First-principles data

Task: estimate the transition-state theory with Eckart tunneling on PBE0-D3(BJ)//ωB97X-D3(BJ) result for the gas-phase reaction CH3C(O)OH + Si(OCH3)(OSiH3)3 → Si(OH)(OSiH3)3 + CH3OC(CH3)O (second reactant: a molecular model of a methoxy group; surface modeled: silica) (remark: not checked against measurements).
Answer: log10 of the rate constant in cm³ molecule⁻¹ s⁻¹ (100 °C, high-pressure limit) -50.8, log10 of the rate constant in cm³ molecule⁻¹ s⁻¹ (200 °C, high-pressure limit) -43.5, log10 of the rate constant in cm³ molecule⁻¹ s⁻¹ (300 °C, high-pressure limit) -38.7 and log10 of the rate constant in cm³ molecule⁻¹ s⁻¹ (400 °C, high-pressure limit) -35.3

Task: estimate the r2SCAN meta-GGA result for interstitial hydrogen in amorphous gallium zinc oxide (Ga:Zn = 5:1) (charge +1, as a hydroxyl whose O is bonded to Ga at 1.86 Å, Ga at 1.94 Å, with the next O 1.71 Å from H) (remark: a learned potential made the glass; this method's wavenumbers just missed their lab check).
Answer: harmonic O-H stretch wavenumber 3093 cm-1, O-H bond length 0.997 Å and Bader charge of H 0.63 e

Task: estimate the ωB97M-V//ωB97X-D3(BJ) result for the gas-phase dissociation GeMe2I⁺ → GeMeI⁺ + CH3 (remark: not checked against measurements).
Answer: dissociation energy at 0 K 3.41 eV

Task: estimate the HSE06 on r2SCAN geometries result for 1/3[-12-10](10-10) slip in ZnO (zinc oxide) (P63mc) (between atomic planes 1.89 Å apart, under 3% tensile strain along the plane's normal, counting the work against that constant stress) (remark: not checked against measurements).
Answer: unstable stacking fault energy (relaxed only along the normal) 1176 mJ/m²

Q: What does HSE06-D3(BJ)//r2SCAN+rVV10 with a CCSD(T) cluster correction give for the reaction SiH3CH3(g) → SiH2CH3* + H* (dissociative adsorption) at two bonded surface atoms (bare Si and bare Si) on otherwise H-covered Si(110) (1.25 nm² cell) (remark: not checked against measurements)?
A: The adsorption energy before reaction (negative if bound) is -0.47 eV and the reaction energy (from the separated reactants to the product) is -2.41 eV.

Q: What does PBEsol (partly with r2SCAN force constants) + T-matrix and Boltzmann transport give for an In substitutional on Si (InSi) in zincblende GeSi (F-43m) (ordered model, charge -1, no free-carrier scattering) (remark: the same calculation in r2SCAN missed its lab check on dopants that give free carriers; the real, disordered material conducts heat much less well)?
A: The lattice thermal conductivity at 300 K (1e17 defects/cm³) is 107 W/(m K), the lattice thermal conductivity at 300 K (1e18 defects/cm³) is 99.7 W/(m K), the lattice thermal conductivity at 300 K (1e19 defects/cm³) is 78.2 W/(m K), the lattice thermal conductivity at 300 K (1e20 defects/cm³) is 44.2 W/(m K) and the lattice thermal conductivity at 300 K (1e21 defects/cm³) is 18.3 W/(m K).

Task: estimate the r2SCAN+rVV10 result for monoclinic (P21/c) ZrO2 with Tb on 6.25% of the cation sites and compensating vacancies on 1.56% of the O sites (stress-free, one quasi-random Zr30Tb2O63 cell).
Answer: effective coordination number of Tb 6.8, mean bond length of Tb 2.289 Å, effective coordination number of Zr 6.6, mean bond length of Zr 2.139 Å, effective coordination number of O 3.4 and mean bond length of O 2.146 Å

Task: estimate the LAK on r2SCAN geometries result for P6_3mc GaN with a substitutional Se_N concentration of 9.2×10²⁰ cm⁻³ (2.08% of N sites) (periodic array of neutral dopants, at the undoped r2SCAN lattice, no spin-orbit coupling) (remark: not checked against measurements).
Answer: dopant scattering potential for electrons (rms matrix element times cell volume, between states 0.61 Å⁻¹ apart and 1.21 eV from the band edge) 54 eV Å³

Task: estimate the HISS result for a peroxo species hosting self-trapped holes (charge state +2) in reduced-density a-InGaZnO4 (5.24 g/cm³) (on atoms within a few Å of an O site at the top of the valence band, originally bonded to Zn at 1.83 Å, Zn at 1.90 Å, In at 2.11 Å, Fermi level at the conduction band minimum, against the perfect film) (remark: a learned potential made the glass; not checked against measurements, and a related check on crystals missed; one site in one model).
Answer: formation energy (charge +2) 5.18 eV

Q: What does LC-ωPBE-D3(BJ)/SMD//B3LYP-D4 with no outer waters give for the aqueous conversion of [Co(C2H2O2S)(H2O)4] (octahedral, quartet, ligand bound by 1 carboxyl O and 1 thiol S) to [Co(C2H2O2S)(H2O)2] (tetrahedral, quartet, ligand bound by 1 carboxyl O and 1 thiol S) (balanced by liquid water; ligand, in any protonation state: thioglycolate) (remark: not checked against measurements)?
A: The standard Gibbs energy change at 25 °C is -8.4 kJ/mol.

Task: estimate the r2SCAN meta-GGA result for H interstitial solute at the (101) TB in MnP-type NiSi (one solute atom per 1.01 nm²) (remark: not checked against measurements; the fracture surfaces are metastable).
Answer: Rice-Wang change in the work of separation per solute atom (negative if embrittling) (solute at its most stable site on either fracture surface) -0.75 eV, change in the work of separation per area (solute at its most stable site on either fracture surface) -0.12 J/m² and free-surface segregation energy from an interstitial site in bulk NiSi (negative if bound) (solute at its most stable site on either fracture surface) -1.53 eV

Q: What does ωB97M-V//ωB97X-D3(BJ) give for gaseous Si(iPr)3 (name: triisopropylsilicon)?
A: The change in the cation's energy on relaxing from the neutral's geometry is -1.02 eV and the change in the anion's energy on relaxing from the neutral's geometry is -0.54 eV.

Q: What does DFT (PBEsol) give for Al0.75Sc0.25N:O in the held-flat layered hexagonal structure, O on 12.5% of anion sites, compensating cation vacancies on 4.17% of cation sites (stress-free, one quasi-random Al34Sc12N42O6 cell) (remark: not checked against measurements)?
A: The lattice constant a is 3.409 Å and the lattice constant c is 4.210 Å.

Task: estimate the harmonic transition-state theory on rev-vdW-DF2 result for the reaction P2* → 2 P* on Ru/Si-terminated CsCl-type RuSi(110) (remark: this method missed its lab check on barriers).
Answer: log10 of the forward rate constant in s⁻¹ (200 °C) 8.0, log10 of the forward rate constant in s⁻¹ (300 °C) 8.8, log10 of the forward rate constant in s⁻¹ (400 °C) 9.4 and log10 of the backward rate constant in s⁻¹ (300 °C, per site at unit coverages) 9.4

Q: What does scalar-relativistic r2SCAN give for an isolated pair of neutral V and Ag atoms (lowest electronic state found, spin-unrestricted)?
A: The net number of unpaired spins (0.25 Å apart) is 2, the net number of unpaired spins (0.3 Å apart) is 0.00, the net number of unpaired spins (0.35 Å apart) is 0.00, the net number of unpaired spins (0.4 Å apart) is 2, the net number of unpaired spins (0.45 Å apart) is 2 and the net number of unpaired spins (0.5 Å apart) is 2.

Task: estimate the r2SCAN+rVV10 result for tetragonal (P42/nmc) HfO2:Mg with Mg at a cation-site fraction of 6.25% and compensating V_O at an O-site fraction of 3.12% (clamped to the polar phase's (001) plane at +2% biaxial strain, in its own lowest orientation, one quasi-random Hf30Mg2O62 cell) (remark: the tetragonal cell is distorted, and is tetragonal only on average).
Answer: mean Bader charge of Mg 1.77 e, mean Bader charge of Hf 2.73 e and mean Bader charge of O -1.38 e